First-principles data

2H-MoS2 in P63/mmc, O on S's site, with the pure elements as reservoirs | HSE06 hybrid DFT (remark: not checked against measurements) | ΔH<sub>f</sub> (E<sub>F</sub> = E<sub>VBM</sub> + E<sub>g</sub>/2) -0.93 eV | most stable charge state with the Fermi level at midgap 0.00 e | formation energy (charge 0, Fermi level at VBM) -0.93 eV
amorphous indium gallium zinc oxide with an atomic ratio of In:Ga:Zn = 10:1:1, In atom (bonded to 7 O at 2.09 to 2.58 Å), non-defective cell, melt-quench realization 3 | r2SCAN with semicore states (remark: such values missed their lab check, which had only other elements; a learned potential made the glass) | ¹¹⁵In NMR quadrupolar coupling parameter C_Q -236 MHz
molybdenum disilicide (MoSi<sub>2</sub>) in I4/mmm, antimony dopant on a molybdenum site (Sb<sub>Mo</sub>) | RPBE + defect scattering theory (remark: not checked against measurements; only the initial slope, as a whole at.% may add far less; may not be converged with the cell's size) | Δρ<sub>0</sub>,avg/c in the dilute limit 503 μΩ cm per at.%
rutile TiO<sub>2</sub> with 1 Mg_Ti and 1 V_O per 8-f.u. cell, (110) film commensurately strained to a MoO<sub>2</sub> substrate, minimum-energy configuration among those examined, P1, ideal rutile axes ordered a ≤ b, single domain, 0 K, all strains held constant | DFT (PBEsol) (remark: the same calculation in r2SCAN+rVV10 missed its lab check; for one orientation of the dopants; the cell is polar, so this may be a frozen ferroelectric's response; undoped rutile TiO2 comes out much too soft) | large-signal ε<sub>r</sub> (E ⊥ film plane, ±1 MV/cm) 39.6 | induced out-of-plane polarisation at a field of 1 MV/cm, in the stiffer sense 3.40 μC/cm² | out-of-plane energy storage density at 1 MV/cm (stiffer polarity) 1.70 J/cm³
solid Ti2(OiPr)4Cl4, molecular crystal in the P21/c structure, primitive cell of 2 formula units | rev-vdW-DF2 (remark: this method missed its lab check on differences between like compounds; melting and decomposition are ignored; this method overstates metal-organics' vapor pressures, on average over tenfold; a very soft mode may overstate the entropy and pressure; this functional's sublimation energies depend on the pseudopotentials) | common logarithm of the equilibrium vapor pressure in Pa at -25 °C -2.2 | common logarithm of the equilibrium vapor pressure in Pa at 25 °C 1.5 | common logarithm of the equilibrium vapor pressure in Pa at 75 °C 4.1 | temperature giving 1 Torr saturation vapor pressure over the solid 309 K
gas-phase ion-pair formation e⁻ + V(OMe)2 → V(OMe)⁺ + OCH3⁻ + e⁻ | CCSD(T)//ωB97X-D3(BJ) (remark: not checked against measurements) | thermochemical onset at 0 K 9.92 eV
GaN (wurtzite), Sc content 50% of cation sites, (0001) monodomain film, in-plane biaxial strain -3%, a single quasi-random Ga<sub>24</sub>Sc<sub>24</sub>N<sub>48</sub> configuration | r2SCAN meta-GGA (remark: the same calculation in r2SCAN+rVV10 missed its lab check) | piezoelectric strain coefficient d<sub>33</sub>,f of a clamped thin film, normal to the film plane 5.09 pm/V
amorphous Ga-Zn oxide (Ga:Zn = 1:2), O vacancy (charge +1; the missing O was bonded to 1 Ga and 2 Zn; nearest metals Ga at 1.7 Å, Zn at 2.0 Å, Zn at 2.3 Å, Ga at 3.2 Å and Ga at 3.5 Å) | LAK on r2SCAN geometries (remark: not checked against measurements; a learned potential made the glass; this form is never the stable one in HSE06) | rms width of the whole ESR spectrum from In, Ga and H hyperfine coupling 73.4 mT | overall ESR hyperfine broadening from In, Ga and H nuclei (standard deviation σ, single dominant nucleus excluded) 0.7 mT | spin delocalization (participation ratio, fraction of the ~160-atom cell) 0.047
isolated neutral Cd–La atom pair, most stable electronic state found within the spin-unrestricted approach | scalar-relativistic r2SCAN (remark: spin-contaminated, so the true ground state's may differ) | twice the total spin projection (2S_z) at 0.6 Å 1 | twice the total spin projection (2S_z) at 1 Å 1
amorphous InGaZnO<sub>4</sub>, Ga atom (bonded to 5 O; 3.55 Å from the defect) at an O vacancy holding one H (charge +1; as H on metal; the missing O was bonded to 1 In, 1 Ga and 2 Zn; nearest metals Ga at 2.0 Å, Zn at 2.2 Å, Zn at 2.4 Å, In at 3.0 Å and Ga at 3.1 Å) | r2SCAN meta-GGA (remark: such values missed their lab check; a learned potential made the glass) | ⁷¹Ga quadrupolar coupling constant C_Q -25.6 MHz | electric field gradient asymmetry parameter 0.25
an isolated pair of neutral Fe and Bi atoms, lowest electronic state found, head-on collision, by centre-of-mass energy | scalar-relativistic ωB97M-V (remark: not checked against measurements; lacks spin-orbit coupling, which matters here) | distance of closest approach r<sub>0</sub> at E = 1 eV 2.031 Å | distance of closest approach r<sub>0</sub> at E = 3 eV 1.900 Å | distance of closest approach r<sub>0</sub> at E = 10 eV 1.686 Å | distance of closest approach r<sub>0</sub> at E = 30 eV 1.445 Å | distance of closest approach r<sub>0</sub> at E = 100 eV 1.159 Å | distance of closest approach r<sub>0</sub> at E = 300 eV 0.905 Å
TaRuSi in Ima2, r2SCAN structure, axes c < a < b | HSE06 + Boltzmann transport with a constant mean free path (remark: the same calculation in r2SCAN missed its lab check; so anisotropic that a polycrystal's value can lie far from the mean) | n<sub>H</sub>(295 K) from the magnitude of the mean Hall coefficient 0.811 ×10²² cm⁻³ | Hall-effect mobility at 295 K per nm of carrier mean free path 2.71 cm²/(V s)
baddeleyite-type hafnium oxide, oxygen–hydrogen complex (O<sub>i</sub>–H<sub>i</sub>), charge -1, C1 symmetry, local vibrational mode: the highest of 3, mainly a stretch of O-H | HSE06 at r2SCAN's lattice | harmonic wavenumber ν̃ 3725 cm^-1
isolated neutral Mn–Lu atom pair, lowest-energy electronic solution found | scalar-relativistic r2SCAN | gap from the lowest to the next electron configuration found with the atoms 1.6 Å apart 0.67 eV | gap from the lowest to the next electron configuration found with the atoms 1.8 Å apart 0.18 eV | gap from the lowest to the next electron configuration found with the atoms 2 Å apart 0.20 eV | gap from the lowest to the next electron configuration found with the atoms 2.2 Å apart 0.70 eV
first transition state in the aqueous cleavage of the Si-C bond of Si(OH)3-CH2SiH3 (a cluster model of SiC or SiCO) by OH⁻, 6 further explicit waters, etchant at 1 mol/L, associative path; at this point: Si-O forms | B3LYP-D4/C-PCM | Si–C distance to the leaving group 1.861 Å | modulus of the imaginary frequency ω<sub>i</sub> 189 cm^-1 | silicon–oxygen separation along the forming bond 2.371 Å | entering group–reaction centre–leaving group angle 84 degrees
silicon (Si) in Fd-3m, recoiling Si atom, E<sub>PKA</sub> = 27.1 eV, one run, T = 0 K, 144 atoms, CN = 4 (Si), initial velocity along [-0.04 -0.73 1], 35° off the PKA→bonded neighbor vector, impact parameter b = 0.6 Å to Si 3.8 Å ahead | r2SCAN molecular dynamics | E<sub>pot</sub>(t = 37.71 fs) − E<sub>pot</sub>(perfect crystal) 13.57 eV | E<sub>pot</sub>(t = 54.8 fs) − E<sub>pot</sub>(perfect crystal) 17.65 eV | E<sub>pot</sub>(t = 84.35 fs) − E<sub>pot</sub>(perfect crystal) 22.05 eV
clean (110) facet of W, reaction [C2H6N]* + HfCp(OMe)3 → OMe* + [C2H6N]Hf(C5H5)(OMe)2 (HfCp(OMe)3 = (cyclopentadienyl)trimethoxohafnium) at a full inhibitor layer of bis(dimethylamino)dimethylsilane (bound by SiMe2(NMe2)2 → SiC4H12N* + C2H6N*; 1.3 per nm²), A = 1.48 nm² per cell | optB88-vdW//r2SCAN+rVV10 (remark: not checked against measurements; a structure isn't fully relaxed; from a constrained structure, not a true saddle) | TS energy relative to separated reactants 1.00 eV | reaction barrier from the adsorbed state 1.79 eV
first transition state in the aqueous cleavage of the Si-O bond of Si(OH)2F-OSiH3 (a cluster model of SiO2) by H2O2 (keeping its O-O bond), 3 further explicit waters, etchant at 1 mol/L, associative path; at this point: Si-O forms and H transfer | ωB97M-V/SMD//B3LYP-D4 | Wiberg index of the scissile Si–O bond to the leaving group 0.69 | central Si atomic charge (IAO) 1.92 e | IAO atomic charge on the departing O atom -1.02 e | Wiberg bond index of the forming Si–O bond 0.36
ruthenium aluminide (RuAl) in Pm-3m, under [110] uniaxial compressive stress | r2SCAN meta-GGA (remark: run without spin, though a magnetic state lies lower at the highest stress) | energy increase ΔE over the unstrained state at 0.8% compressive strain 0.8 meV atom⁻¹ | energy increase ΔE over the unstrained state at 2% compressive strain 5.2 meV atom⁻¹ | energy increase ΔE over the unstrained state at 4% compressive strain 21.6 meV atom⁻¹ | energy increase ΔE over the unstrained state at 6% compressive strain 49.9 meV atom⁻¹ | energy increase ΔE over the unstrained state at 8% compressive strain 90.3 meV atom⁻¹ | energy increase ΔE over the unstrained state at 10% compressive strain 142.5 meV atom⁻¹
the reaction Al(CH3)3Cl* → Al(CH3)3* + Cl* on Mo(111) | harmonic transition-state theory on rev-vdW-DF2 (remark: this method missed its lab check on barriers; no saddle, as the path falls straight to the products) | decadic logarithm of the forward rate coefficient in s⁻¹ at 200 °C 11.1 | decadic logarithm of the forward rate coefficient in s⁻¹ at 300 °C 11.2 | decadic logarithm of the forward rate coefficient in s⁻¹ at 400 °C 11.4 | log10 of the site-normalized backward rate constant in s⁻¹ at unit coverages, 300 °C -2.4
ruthenium (Ru) in Fm-3m, Ag on Ru's site at the intrinsic stacking fault on (111), bulk site taken as the zero of energy | PBEsol on rescaled r2SCAN geometries (VASP) (remark: not checked against measurements; the reference site may not be converged) | E<sub>seg</sub> (hexagonal stacking, 1.1 Å from the fault midplane) 0.585 eV | relative energy of the site with local cubic stacking at a distance of 3.2 Å from the middle of the fault 0.117 eV | relative energy of the site with local cubic stacking at a distance of 5.4 Å from the middle of the fault -0.081 eV
third transition state in the aqueous cleavage of the Si-Si bond of SiH2(OH)-Si(SiH3)2GeH3 (a cluster model of SiGe) by OH⁻, 3 further explicit waters, etchant at 1 mol/L, associative path; at this point: H transfer | ωB97M-V/SMD//B3LYP-D4 | central Si atomic charge (IAO) 1.35 e | IAO atomic charge on the departing Si atom -0.26 e
SiO2 on the polar faces of 4H-SiC (model 3), O atom (bonded to 2 Si at 1.61 to 1.66 Å with an angle of 145°; 3.6 Å from the defect's centre; 1.6 Å into the amorphous SiO2 from the interface at the C face (000-1) of 4H-SiC) at interstitial C (charge 0; 0.4 Å into the amorphous SiO2 from the interface at the C face (000-1) of 4H-SiC) in a stack | r2SCAN ΔSCF on HSE06 geometries (remark: atoms' shifts narrowly missed their lab check; one small model of the interface; a lower structure may be missing) | change in the same atom's O 1s binding energy on introducing the defect -0.69 eV
non-crystalline In-Ga oxide of metal composition In:Ga = 3:1, Ga atom (bonded to 4 O; 2.78 Å from the defect) at interstitial H (charge -1; as H on metal; nearest metals In at 1.8 Å, In at 2.0 Å, Ga at 2.8 Å, In at 3.0 Å and Ga at 3.1 Å) | HSE06 on r2SCAN geometries (remark: such values missed their lab check; a learned potential made the glass; usually not the lowest form at this charge; the sign means little, as η is near 1) | ⁷¹Ga quadrupolar coupling constant C_Q 19.9 MHz